Simulation summary

DFT (PBEsol) predicts that the neutral Y vacancy (site 2 of 3) in Y$_3$LaO$_6$ [P3m1] (30 atoms per supercell) has a total magnetic moment per cell of 3 μ_B and a largest local spin magnetic moment μ$_{spin}$ of 0.356 μ_B.
HSE06+D3(BJ) predicts that a neutral H interstitial in Al8As7Sb [Pm] (32-atom cell) (remark: doubtful) has a total magnetic moment per cell of 0.000 μ_B and a largest local spin magnetic moment μ$_{spin}$ of 0.000 μ_B.
DFT (PBEsol) predicts that the neutral P vacancy (next to 1 Ga and 3 In) in GaIn$_2$P$_3$ [P3m1] (24 atoms per supercell) (remark: doubtful) has a total magnetic moment per cell of 0.443 μ_B and a largest local spin magnetic moment μ$_{spin}$ of 0.045 μ_B.
DFT (PBEsol) gives Bi incorporated on the Se sublattice in Cd$_2$SeTe [R3m] (sublattice concentration 1/7) a total magnetic moment per cell of 0.908 μ_B and a largest local spin magnetic moment μ$_{spin}$ of 0.198 μ_B.
DFT (PBE) gives the neutral Cd vacancy in cadmium sulfide [I-4m2] ((001)-oriented, in-plane biaxial strain of -0.5%, supercell size 32 atoms) (remark: doubtful: the moment doesn't fit the electron count, so bands are partly filled on this k-mesh) a total magnetic moment per cell of 0.885 μ_B and a largest local spin magnetic moment μ$_{spin}$ of 0.093 μ_B.
DFT (PBEsol) predicts that O substituting for N (3-fold site) in MgSiN2 [R3m] (1 in 14) has a total magnetic moment per cell of 1 μ_B and a largest local spin magnetic moment μ$_{spin}$ of 0.204 μ_B.
DFT-LDA predicts that neutral S on the Mo site in MoWSSe$_3$ [P3m1] (24 atoms per supercell) (remark: doubtful: the moment doesn't fit the electron count, so bands are partly filled on this k-mesh) has a total magnetic moment per cell of 0.544 μ_B and a largest local spin magnetic moment μ$_{spin}$ of 0.070 μ_B.
DFT (PBEsol) gives Nb incorporated on the Hf sublattice (site 2 of 2) in ZrHf$_3$O$_8$ [Pmm2] (sublattice concentration 1/6) (remark: doubtful) a total magnetic moment per cell of 1 μ_B.
DFT (PBE) predicts that Cd substituting for Ga in Ga2MoO6 [P42/mnm] (1 in 8) has a total magnetic moment per cell of 0.909 μ_B and a largest local spin magnetic moment μ$_{spin}$ of 0.367 μ_B.
DFT (PBEsol) gives N incorporated on the O sublattice (site 5 of 5) in Zn$_4$MgO$_5$ [Cm] (6.67% N substitution) a total magnetic moment per cell of 1 μ_B and a largest local spin magnetic moment μ$_{spin}$ of 0.299 μ_B.
rSCAN gives a neutral Br interstitial in vacancy-ordered double perovskite rubidium hexabromoplatinate (36 atoms per supercell) (remark: doubtful: the moment doesn't fit the electron count, so bands are partly filled on this k-mesh) a total magnetic moment per cell of 0.859 μ_B and a largest local spin magnetic moment μ$_{spin}$ of 0.210 μ_B.
PBE0 gives the neutral N vacancy (site 1 of 6) in Al$_2$InN$_3$ [P3m1] (36 atoms per supercell) (remark: doubtful) a total magnetic moment per cell of 0.500 μ_B and a largest local spin magnetic moment μ$_{spin}$ of 0.055 μ_B.
DFT (PBE) gives a neutral Cd vacancy (site 1 of 2) in MgCdZnO3 [Cm] (36-atom cell) a total magnetic moment per cell of 2 μ_B and a largest local spin magnetic moment μ$_{spin}$ of 0.321 μ_B.
mBJ gives the neutral In vacancy (site 2 of 2) in c-indium oxide (40 atoms per supercell) a total magnetic moment per cell of 3 μ_B and a largest local spin magnetic moment μ$_{spin}$ of 0.439 μ_B.
r2SCAN meta-GGA predicts that the neutral As vacancy (site 2 of 5) in Al$_4$In$_2$NAs$_5$ [P3m1] (36 atoms per supercell) (remark: doubtful) has a total magnetic moment per cell of 0.126 μ_B and a largest local spin magnetic moment μ$_{spin}$ of 0.013 μ_B.
PBE+D3(BJ) gives a neutral In vacancy (site 2 of 4) in In4Se3S [P3m1] (32-atom cell) (remark: doubtful: the moment doesn't fit the electron count, so bands are partly filled on this k-mesh) a total magnetic moment per cell of 0.555 μ_B and a largest local spin magnetic moment μ$_{spin}$ of 0.039 μ_B.
r2SCAN meta-GGA predicts that the neutral Al vacancy (site 2 of 3) in Al$_5$InN$_6$ [R3] (24 atoms per supercell) has a total magnetic moment per cell of 3.002 μ_B.
DFT (PBEsol) predicts that the neutral Na vacancy in O3-RhNaO$_2$ [R-3m] ((0001)-oriented, in-plane biaxial strain of -3%, supercell size 28 atoms) has a total magnetic moment per cell of 0.996 μ_B and a largest local spin magnetic moment μ$_{spin}$ of 0.105 μ_B.
r2SCAN+D3(BJ) predicts that the neutral Al vacancy (4-fold site) in Al$_2$GaInO$_6$ [Cm] (30 atoms per supercell) has a total magnetic moment per cell of 3 μ_B and a largest local spin magnetic moment μ$_{spin}$ of 0.552 μ_B.
r2SCAN meta-GGA predicts that neutral In on the As site (site 2 of 2) in AlIn$_4$P$_3$As$_2$ [Cm] (30 atoms per supercell) (remark: doubtful: the moment doesn't fit the electron count, so bands are partly filled on this k-mesh) has a total magnetic moment per cell of 0.667 μ_B and a largest local spin magnetic moment μ$_{spin}$ of 0.061 μ_B.
DFT (PBEsol) predicts that the neutral Ga vacancy (site 1 of 2) in AlGa$_2$InP$_4$ [Cm] (32 atoms per supercell) (remark: doubtful) has a total magnetic moment per cell of 0.095 μ_B and a largest local spin magnetic moment μ$_{spin}$ of 0.011 μ_B.
PBEsol+D3(BJ) predicts that Al incorporated on the Si sublattice in SiGe$_3$O$_8$ [C2] (sublattice concentration 1/4) has a total magnetic moment per cell of 1 μ_B and a largest local spin magnetic moment μ$_{spin}$ of 0.121 μ_B.
r2SCAN meta-GGA predicts that N substituting for O (6-fold site) in A-type Y2O3 [P-3m1] (11.1% N) has a total magnetic moment per cell of 1 μ_B and a largest local spin magnetic moment μ$_{spin}$ of 0.556 μ_B.
PBE+U gives Co incorporated on the Ga sublattice in AlGaO$_3$ [R-3] (sublattice concentration 1/8) a total magnetic moment per cell of 3.999 μ_B and a largest local spin magnetic moment μ$_{spin}$ of 3.080 μ_B.
r2SCAN+rVV10 gives the neutral Si vacancy in beta-silicon nitride (42 atoms per supercell) a total magnetic moment per cell of 4 μ_B and a largest local spin magnetic moment μ$_{spin}$ of 0.681 μ_B.
DFT (PBE) predicts that the neutral Li vacancy (10-fold site) in Li$_6$O$_2$ClBr [P4/mmm] (30 atoms per supercell) has a total magnetic moment per cell of 0.977 μ_B and a largest local spin magnetic moment μ$_{spin}$ of 0.260 μ_B.
DFT (PBEsol) gives a neutral N vacancy (site 1 of 8) in GeSi2N4 [Pm] (28-atom cell) (remark: doubtful: the moment doesn't fit the electron count, so bands are partly filled on this k-mesh) a total magnetic moment per cell of 0.595 μ_B and a largest local spin magnetic moment μ$_{spin}$ of 0.211 μ_B.
DFT (PBEsol) predicts that a Cd_Ga center in ordered InGa0.5Al0.5O3 [R3] (1 in 4) has a total magnetic moment per cell of 0.999 μ_B and a largest local spin magnetic moment μ$_{spin}$ of 0.094 μ_B.
r2SCAN meta-GGA predicts that neutral Se on the W site in MoWSeTe$_3$ [P3m1] (24 atoms per supercell) (remark: doubtful) has a total magnetic moment per cell of 0.251 μ_B and a largest local spin magnetic moment μ$_{spin}$ of 0.423 μ_B.
r2SCAN+rVV10 predicts that the neutral Hf vacancy in HZO [P-4m2] (24 atoms per supercell) has a total magnetic moment per cell of 4 μ_B and a largest local spin magnetic moment μ$_{spin}$ of 0.658 μ_B.
RPBE gives Zn incorporated on the Li sublattice in Nb$_2$LiNaO$_6$ [R3] (sublattice concentration 1/4) (remark: doubtful) a total magnetic moment per cell of 0.004 μ_B and a largest local spin magnetic moment μ$_{spin}$ of 0.001 μ_B.
DFT (PBE) gives N incorporated on the O sublattice (site 2 of 3) in TiGe$_3$O$_8$ [Cmmm] (sublattice concentration 1/16) (remark: doubtful) a total magnetic moment per cell of 1 μ_B and a largest local spin magnetic moment μ$_{spin}$ of 0.579 μ_B.